DFT results

According to r2SCAN, Ag3Ca2Sn in Fmmm, #69 has a ΔH_f of -0.36 eV atom⁻¹.
At the r2SCAN+rVV10 level, C2H10Cl2N2 in P2_1/c, #14 shows a ΔH_f of -0.49 eV atom⁻¹.
At the r2SCAN+rVV10 level, C2HCl5 in P2_1/c, #14 shows a ΔH_f of -0.32 eV atom⁻¹.
At the r2SCAN level, Ce3Pd6Sb5 in Pmmn shows a ΔH_f of -0.95 eV atom⁻¹.
According to r2SCAN, MgPdRuSn in F-43m, #216 has a ΔH_f of -0.40 eV atom⁻¹.
At the r2SCAN level, PPd5Zn in P4/mmm, #123 shows a ΔH_f of -0.51 eV atom⁻¹.
At the r2SCAN level, Au2Nb3 in I4/mmm, #139 shows a ΔH_f of -0.14 eV atom⁻¹.
According to r2SCAN+rVV10, At5K4Tl in I4/mmm, #139 has a ΔH_f of -1.30 eV atom⁻¹.